First-principles data

Cu2ZnSiO4 in C2/m, monoclinic
functional: DFT (PBEsol)
electron effective mass: 0.52 m_e

Ba2SrSO6 in Fm-3m
functional: DFT-LDA
electron effective mass: 0.52 m_e

Ba3Sr3As4P2 in P-62m, hexagonal
functional: r2SCAN meta-GGA
electron effective mass: 0.29 m_e

Ca2MgB2O6 in C2/m, monoclinic
functional: DFT (PBEsol)
electron effective mass: 0.85 m_e

Hg2Cd2Se2TeS in P1, triclinic
functional: r2SCAN meta-GGA
remark: doubtful: the gap is so narrow that the bands may be inverted
electron effective mass: 0.03 m_e

AgZn2GaS4 in I-42m, tetragonal
functional: mTASK
electron effective mass: 0.24 m_e

Cd3HgS3Te in R3m, rhombohedral
functional: vdW-DF
electron effective mass: 0.05 m_e

MgPo in F-43m, cubic
functional: HSE06 hybrid DFT
electron effective mass: 0.11 m_e